First-principles data

the reaction AlH3(N(CH3)3)* → AlH3* + N(CH3)3* on Al/Ru-terminated RuAl(110) by rev-vdW-DF2 (remark: it probably has a faster way to split) -> Al-N distance in the transition state (breaking bond) 3.63 Å, magnitude of the transition state's imaginary frequency (rigid slab) 98 cm-1, net Bader charge on the adsorbate in the transition state 0.53 e, zero-point correction to the forward barrier -0.09 eV